Calculated properties

r²SCAN+rVV10 gives GeWS2Se2 (C2/m) a mean Ge-site bond distance (CN = 6) of 2.547 Å.